Calculations on iridium replacing cadmium in wurtzite cadmium(II) selenide (space group No. 186) with DD-RSH-CAM yield a q_min (lowest stable charge state) of 0.00 e.